First-principles data

Q: What does rev-vdW-DF2 give for a neutral Ti-on-Ru antisite in Heusler TiRu2Al [Fm-3m] (32-atom cell, from the pure elements) (remark: doubtful: it includes the strain energy of another functional's geometry)?
A: The defect formation enthalpy ΔHf is 0.60 eV.